Calculated properties

## La₂ZnGa₂ (C2/m, no. 12)
PBEsol results
remark: without LO-TO splitting
highest zone-center phonon frequency: 193 cm⁻¹

## CaAgZnSi2 (I-4m2)
optB86b-vdW results
density of states within about 0.4 eV of the Fermi level: 0.202 states/eV per atom

## uranyl metaborate (UB₂O₆), neutral O monovacancy (VO) (next to 1 U) in a sheet, 27 atoms per supercell
PBEsol results
height between the outermost atoms: 3.783 Å
mean outward shift of the defect site's first shell of neighbours: 0.170 Å
largest shift of a host atom: 0.204 Å

## lithium nitrate (LiNO₃) (C2/c, no. 15), Cl substitutional on O (ClO), 1 in every 18 substituted
PBE0@PBE results
calculated widest gap near the Fermi level: 3.312 eV
calculated gap between filled and empty levels: 3.312 eV
net spin moment of the cell: 1 μB
largest spin moment on one atom: 0.181 μB